{"formula": "NaLi₅Sn₄", "sg": "R3m, no. 160", "case": "r²SCAN geometry", "xc": "HSE06", "Fermi velocity averaged over the Fermi surface [×10⁵ m/s]": 6.14}
{"formula": "Ru(0001), with a full layer of H in fcc hollows", "case": "band of the in-plane vibration of H bonded to three Ru (the lower in wavenumber of 2 such; 26 modes per cell), 1.0 nm² per periodic cell", "xc": "rev-vdW-DF2", "remark": "such values missed their lab check in r2SCAN+rVV10", "intensity-weighted mean harmonic frequency [1/cm]": 852}
{"formula": "N₂H₄* → 2 NH₂* on Br-precovered Mo(110) (3.6 Br/nm²)", "case": "slab cell with a surface area of 1.12 nm²", "xc": "harmonic transition-state theory on optB88-vdW//rev-vdW-DF2", "remark": "the same calculation in rev-vdW-DF2 missed its lab check on clean surfaces' barriers; any barrier to entering the layer is left out", "decadic logarithm of the reactive sticking coefficient at 300 °C in the absence of blocking by the layer": 0.0}
{"formula": "the reaction AlH2(CH2CHCH2)* → AlH2* + CH2CHCH2* on Al/Rh-terminated RhAl(110)", "xc": "RPBE//rev-vdW-DF2", "forward activation barrier from the adsorbed reactant [eV]": 0.79, "TS energy vs. gas-phase reactant [eV]": -1.65}
{"formula": "Σ83 (119)[1-10] symmetric tilt grain boundary in rock-salt MgO", "xc": "PBEsol", "remark": "from thin grains and few k-points, so it can be tenths of an eV off; the two grains' band edges are offset, which narrows the gap", "highest filled level measured from the bulk valence band maximum [eV]": 0.46, "lowest unoccupied state energy referenced to the bulk conduction-band minimum [eV]": -0.98}
{"formula": "unsupported 8-cation-layer ZrO₂ (011) slab cleaved from the monoclinic P21/c phase", "case": "adsorbate density 3 HCl/38 Å² on each face", "xc": "r2SCAN+rVV10", "remark": "not checked against measurements", "ECN of cation layer 1 from each surface, averaged over the two sides": 6.6, "ECN of cation layer 2 from each surface, averaged over the two sides": 6.6, "ECN of cation layer 3 from each surface, averaged over the two sides": 6.6, "ECN of cation layer 4 from each surface, averaged over the two sides": 6.7}
{"formula": "amorphous Si₃N₄ surface with 4.3 NH₂ nm⁻² and 4.3 NH nm⁻²", "case": "reaction Mo(CO)6 → Mo(CO)5* + CO at a full inhibitor layer of CF3COOH (bound by CF3COOH + NH2* → C2O2F3* + NH3; 3.4 per nm²), in-plane cell area 1.16 nm²", "xc": "optB88-vdW//r2SCAN+rVV10", "remark": "not checked against measurements; from a constrained structure, not a true saddle; its edge-sharing tetrahedra may be unusually reactive; one patch of a glass that a learned potential made; the slab has a lower form", "E_TS relative to the separated reactants [eV]": 1.11, "activation barrier from the adsorbed state [eV]": 1.90, "transition-state destabilization by the inhibitor (positive if raised), inhibited minus uninhibited surface at their respective best sites [eV]": 0.68}
{"formula": "amorphous InGaZnO4 (cooled at 270 K/ps)", "case": "O atom (bonded to 3 In and 1 Ga; 2.89 Å from the defect) at an O vacancy holding one H (charge -1; as H on metal; the missing O was bonded to 2 In, 1 Ga and 1 Zn; nearest metals Ga at 1.8 Å, Zn at 1.9 Å, In at 2.3 Å, In at 3.5 Å and In at 3.6 Å)", "xc": "LAK on r2SCAN geometries", "remark": "such values missed their lab check; a learned potential made the glass; metals trap two of the electrons, and in HSE06 such forms are almost never as stable as charge +1; includes a lasting rearrangement of the glass", "¹⁷O C_Q [MHz]": 1.66}
{"formula": "Si(111) with every top Si atom bearing a single H", "case": "etch step (*Si)3SiH + HCl(g) → (*Si)3SiCl + H2(g) (HCl replacing H), 1.15 nm² slab cell", "xc": "r2SCAN+rVV10", "product-state length of the new Si-Cl bond [angstrom]": 2.09}
{"formula": "single molybdenum atom on the (110) face of iridium", "xc": "transition-state theory on r2SCAN+rVV10 with PBEsol's prefactor", "remark": "this method missed its lab check on barriers; the program warned about an electronic state; the slab's magnetism may be an artefact", "adatom hop rate per path along the second-easiest diffusion direction at 25 °C [s⁻¹]": 1.3e-16, "adatom hop rate per path along the second-easiest diffusion direction at 100 °C [s⁻¹]": 5.9e-11, "adatom hop rate per path along the second-easiest diffusion direction at 250 °C [s⁻¹]": 0.00016, "adatom hop rate per path along the second-easiest diffusion direction at 400 °C [s⁻¹]": 0.59}
{"formula": "Lu-substituted wurtzite GaN (16.7% cation-site substitution)", "case": "(0001)-oriented film at -1% biaxial strain, single Ga₄₀Lu₈N₄₈ special quasirandom structure, monodomain", "xc": "r2SCAN", "remark": "the same calculation in r2SCAN+rVV10 missed its lab check", "effective piezoelectric coefficient d33,f of a clamped film along the film normal [pm/V]": 3.07}
{"formula": "SrO termination of the clean tetragonal SrTiO₃(001) surface", "case": "etch step COF2(g) → COF (on 1 O and 2 Sr) + F (on 3 Sr and 1 Ti) (COF2 breaking its C-F bond), 1.21 nm² slab cell", "xc": "rev-vdW-DF2//r2SCAN+rVV10", "remark": "not checked against measurements", "reaction energy relative to the separated reactants [eV]": -3.79}
{"formula": "tetragonal perovskite BaTiO₃", "case": "nitrogen substitutional on oxygen, Wyckoff position 2c, coordinated by 2 Ti at an average distance of 1.99 Å", "xc": "HSE06", "remark": "the perfect host is probably unstable at 0 K; an unsure finite-size correction; the host's gap is unsure; not checked against measurements", "trap level E_t − E_v (+5/+4) [eV]": 0.74, "trap depth E_c − E_t (+5/+4) [eV]": 2.63}
{"formula": "the gas-phase dissociative electron attachment e⁻ + IrO2(OH)2 → IrO2(OH) + OH⁻", "xc": "B2GP-PLYP-D3(BJ)//ωB97X-D3(BJ)", "remark": "not checked against measurements", "minimum energy thermochemically required for the reaction at 0 K [eV]": -0.38}
{"formula": "amorphous In-Ga-Zn oxide (In:Ga:Zn = 3:2:1)", "case": "O atom (bonded to 3 In and 1 Zn; 2.77 Å from the defect) at an O vacancy (charge +2; the missing O was bonded to 3 In and 1 Ga; nearest metals In at 2.1 Å, In at 2.5 Å, In at 2.5 Å, Ga at 2.8 Å and Ga at 3.7 Å)", "xc": "r2SCAN", "remark": "not checked against measurements; a learned potential made the glass; without the cell's charged background, about 0.2 eV higher per unit of positive charge; with the core hole its sign may differ", "initial-state chemical shift of the O 1s binding energy from its mean in the defect-free film [eV]": -0.03, "defect-induced initial-state shift in the O 1s binding energy of the same atom [eV]": 0.01}
{"formula": "product complex of the gas-phase protolysis Cu(acac)2 + HI → Cu(acac)I + Hacac", "case": "doublet; Hacac: acetylacetone (enol), acac: acetylacetonate", "xc": "ωB97X-D3(BJ)", "r_Cu–O (bond cleaved in the reaction) [angstrom]": 2.02, "Cu-O Mayer bond order (bond broken by the reaction)": 0.36, "r_H–I (bond cleaved in the reaction) [angstrom]": 4.22, "H-I Mayer bond order (bond broken by the reaction)": 0.00, "Cu–I separation for the bond created by the reaction [angstrom]": 2.52, "Mayer bond order of the Cu–I bond formed in the reaction": 0.90}
{"formula": "wurtzite AlN co-doped with Ca (4.17% of cation sites) and V (2.08% of cation sites)", "case": "zero pressure, one Al₄₅Ca₂VN₄₈ SQS, single-domain state", "xc": "r2SCAN", "remark": "the same calculation in r2SCAN+rVV10 missed its lab check", "33 component of the piezoelectric strain tensor d [pm/V]": 5.9, "31 component of the piezoelectric strain tensor d [pm/V]": -2.4, "15 component of the piezoelectric strain tensor d [pm/V]": -2.6, "d33,f (clamped film, along c) [pm/V]": 4.34}
{"formula": "amorphous In-Ga oxide (In:Ga = 3:1)", "case": "Ga atom (bonded to 4 O; 2.79 Å from the defect) at interstitial H (charge -1; as a hydroxyl; nearest metals In at 2.7 Å, In at 2.7 Å, In at 2.7 Å, Ga at 2.8 Å and In at 3.2 Å)", "xc": "r2SCAN", "remark": "such values missed their lab check; a learned potential made the glass; metals trap two of the electrons, and in HSE06 such forms are almost never as stable as charge +1; includes a lasting rearrangement of the glass", "quadrupole interaction constant C_Q of the ⁷¹Ga nucleus [MHz]": 23.3, "quadrupolar asymmetry": 0.21}
{"formula": "HfF on the Hf/N-terminated (100) surface of HfN", "xc": "rev-vdW-DF2", "remark": "this method missed its lab check; the program warned about an electronic state", "formation energy with Hf(s), HF(g) and H₂(g) as reference states [eV]": -0.71}
{"formula": "amorphous 1:1:4 indium-gallium-zinc oxide", "case": "O atom (bonded to 1 In and 3 Zn; 3.27 Å from the defect) at interstitial H (charge -1; as a hydroxyl; nearest metals Zn at 2.4 Å, Zn at 2.6 Å, Zn at 2.6 Å, Ga at 2.7 Å and In at 2.7 Å)", "xc": "r2SCAN", "remark": "not checked against measurements; a learned potential made the glass; the structure isn't a minimum in HSE06; it may ionize in a larger cell; metals trap two of the electrons, and in HSE06 such forms are almost never as stable as charge +1; without the cell's charged background, about 0.2 eV higher per unit of positive charge; with the core hole its sign may differ", "initial-state chemical shift of the O 1s binding energy from its mean in the defect-free film [eV]": -0.35, "defect-induced initial-state shift in the O 1s binding energy of the same atom [eV]": -0.69}
{"formula": "rutile TiO₂", "sg": "P4₂/mnm, no. 136", "case": "arsenic substitutional on titanium", "xc": "HSE06", "remark": "the host's gap is unsure; this method missed its lab check", "trap level E_t − E_v (+1/-1) [eV]": 2.87, "trap depth E_c − E_t (+1/-1) [eV]": 0.54}
{"formula": "dissociative electron attachment to gas-phase WCl₅(AsH₃) producing WCl₅⁻ and AsH₃", "xc": "ωB97M-V//ωB97X-D3(BJ)", "remark": "not checked against measurements; far from the other functionals", "minimum energy thermochemically required for the reaction at 0 K [eV]": -3.10}
{"formula": "the reaction CH3NC(CH3)NC* + O* → CH2NC(CH3)NC* + OH* on Rh(111)", "xc": "non-spin-polarized r2SCAN+rVV10//rev-vdW-DF2 in VASP", "remark": "the same calculation in rev-vdW-DF2 missed its lab check; these minima needn't be the lowest", "E_TS − E_min, with min the local minimum just before the transition state [eV]": 1.315, "reverse barrier height measured from the first local minimum past the saddle point [eV]": 1.272}
{"formula": "hydroxylated α-Al₂O₃(0001) surface with 15.3 bridging OH groups per nm²", "case": "band of the bend of OH bonded to two Al (the highest in wavenumber of 3 such; 8 modes per cell) at the reacting site before the step O-H* + MoOCl4 → O-MoOCl3* + HCl, 1.4 nm² per periodic cell", "xc": "PBEsol", "remark": "not checked against measurements; less sure, as it couples to atoms that were held", "absolute IR intensity A per cell (E-field perpendicular to the surface) [km/mol]": 50}